Simulation summary

K2MgCl2I2 [I4/mmm], at 0.5 GPa | DFT-HSE06 | V/N: 31.7 A^3/atom
TiGa<sub>2</sub> [Cmmm, no. 65] | DFT-r2SCAN | unit-cell edge length a: 3.855 Å | length of lattice vector b: 12.14 Å | cell length c: 3.957 Å | density: 6.719 g/cm³ | average distance from each atom to its closest neighbor: 2.656 Å | minimum first-shell coordination distance d<sub>min</sub> of Ti: 2.669 Å